First-principles data

Ta substituting for Zr (site 2 of 2) in HfZrH4 (space group Imma) (1 in 4) was studied in MACE-MPA-0 (machine-learned potential) (remark: doubtful: it relaxed to a cell whose proportions differ from the given one's by over 8%), where its substitutional energy equals 1.51 eV.
A Sn-on-Ga substitution in gallium(III) arsenide (space group P-3m1, trigonal) (1 out of 18) was studied in PBE, where its substitutional energy equals 0.11 eV.
Pb substituting for As (site 2 of 2) in TiP-type ZrAs (space group P63/mmc) (1 in 16) was studied in PET-OMAD-S (machine-learned potential), where its substitutional energy equals 2.03 eV.
A Sb-on-Si substitution in thortveitite-type scandium disilicate (1 out of 6) was studied in PBEsol (remark: doubtful: it includes the strain energy of another functional's geometry), where its substitutional energy equals 6.80 eV.
Substitutional Si (site 1 of 2) in germanium (space group P43212, tetragonal) (1 out of 24) was studied in PBE (remark: doubtful), where its substitutional energy equals 0.24 eV.
Within PBE, a vanadium-on-Mn substitution in CoLiMnO4 (space group Imma, orthorhombic) (1 out of 4) is found to have a substitutional energy of -1.29 eV.
Pb substituting for Ge (site 2 of 7) in SiGe (space group Cm) (1 in 21) was studied in PW91 (remark: doubtful: it includes the strain energy of another functional's geometry), where its substitutional energy equals 1.26 eV.
A Hg-on-Ga substitution (site 3 of 5) in ordered GaP0.2As0.8 (space group Cm, monoclinic) (1 out of 15) was studied in PBEsol, where its substitutional energy equals 1.48 eV.
A Zn-on-Ga substitution (site 2 of 4) in AlGa2Sb3 (space group P1, triclinic) (1 out of 8) was studied in AM05 (remark: doubtful: it includes the strain energy of another functional's geometry), where its substitutional energy equals 0.78 eV.
C substituting for Ge (site 4 of 4) in Ge2Si5 (space group Imm2) (1 in 8) was studied in MS2 (remark: doubtful: it includes the strain energy of another functional's geometry), where its substitutional energy equals 1.38 eV.
Within MACE-MPA-0 (machine-learned potential), a Ga-on-Al substitution in C15 yttrium dialuminide (1 out of 16) is found to have a substitutional energy of -0.10 eV.
A Hf-on-In substitution (site 2 of 2) in Al2InP3 (space group Cm, monoclinic) (1 out of 6) was studied in r2SCAN (remark: doubtful: it includes the strain energy of another functional's geometry), where its substitutional energy equals 0.36 eV.
An In-on-Si substitution in C3Si (space group P3m1, trigonal) (1 out of 9) was studied in PBEsol, where its substitutional energy equals 5.54 eV.
I substituting for Br in Cs2ClBr (space group R-3m) (1 in 7) was studied in MACE-MPA-0 (machine-learned potential), where its substitutional energy equals 0.54 eV.
Within PET-MAD-S 1.6 (machine-learned potential), a Sn-on-In substitution (6-fold site) in In3Ni2 (space group P-3m1, trigonal) (1 out of 18) is found to have a substitutional energy of 0.17 eV.
Within PBE+D3(BJ), Pb substituting for Hg (8-fold site) in Li4MgHg2Ge (space group R3m) (1 in 8) (remark: doubtful: it includes the strain energy of another functional's geometry) is found to have a substitutional energy of 0.44 eV.
Pb substituting for Al in InAlSb2 (space group R3m) (1 in 7) was studied in PBEsol (remark: doubtful), where its substitutional energy equals 0.81 eV.
Within PW91, a P-on-N substitution (next to 4 Nb and 2 Ta) in ordered Ta0.5Nb0.5N (space group Pmm2, orthorhombic) (1 out of 16) (remark: doubtful: it includes the strain energy of another functional's geometry) is found to have a substitutional energy of 3.09 eV.
A Cl-on-S substitution in a sheet of GeSSe (1 out of 12) was studied in PBE (remark: doubtful: it includes the strain energy of another functional's geometry), where its substitutional energy equals -1.19 eV.
A Fe-on-Mn substitution in manganese monosulfide (space group R-3m, rhombohedral) (1 out of 14) was studied in PBE, where its substitutional energy equals 1.03 eV.
An Al-on-Si substitution in GeO6Si2 (space group C2, monoclinic) (1 out of 8) was studied in PBE, where its substitutional energy equals 2.34 eV.
An I-on-Se substitution (site 1 of 2) in Cd3SeTe2 (space group P3m1, trigonal) (1 out of 6) was studied in MACE-MPA-0 (machine-learned potential), where its substitutional energy equals 0.35 eV.
Cl substituting for O in CuO (space group P63mc) (1 in 18) was studied in PBEsol, where its substitutional energy equals 0.19 eV.
Within r2SCAN, Se substituting for F in CaF2 (space group Fm-3m) (1 in 16) (remark: doubtful: the cells may differ in a second way, such as a distortion that only some of them made, so their differences needn't come from the stated change) is found to have a substitutional energy of 8.71 eV.
Within PBE, an In-on-Si substitution in GeN6Si2Zn3 (space group P31m, trigonal) (1 out of 6) is found to have a substitutional energy of 2.38 eV.
Within PET-MAD-S 1.6 (machine-learned potential), Ge substituting for In in Al2ScInN4 (space group R3m) (1 in 4) is found to have a substitutional energy of 0.61 eV.
Within PET-OMat-S (machine-learned potential), Ga substituting for Fe in Fe2CoPd (space group P4/mmm) (1 in 16) is found to have a substitutional energy of -0.96 eV.
Substitutional Pt in hcp gold (1 out of 36) was studied in PET-MAD-S 1.6 (machine-learned potential), where its substitutional energy equals 0.10 eV.
A Ge-on-In substitution in zinc-blende indium(III) nitride (1 out of 16) was studied in MACE-MPA-0 (machine-learned potential), where its substitutional energy equals -0.32 eV.
Within SevenNet-0 (machine-learned potential), an In-on-Pb substitution in Nb2O6PbSr (space group P4/mmm, tetragonal) (1 out of 4) is found to have a substitutional energy of -0.53 eV.
A Sn-on-In substitution in InN3ScY (space group Imm2, orthorhombic) (1 out of 9) was studied in PBEsol (remark: doubtful: it includes the strain energy of another functional's geometry), where its substitutional energy equals 0.68 eV.
Within PBEsol, a P-on-As substitution in lutetium arsenate (space group I41/amd, tetragonal) (1 out of 8) is found to have a substitutional energy of -3.90 eV.